Task: estimate the LDA+SOC result for CsHSe (Pm) (remark: doubtful: it includes the strain energy of another functional's geometry).
Answer: E_form -0.8 eV/atom
In experiments on CsHSe (Pm-3m), the formation enthalpy is -36.7 kcal/mol (298 K).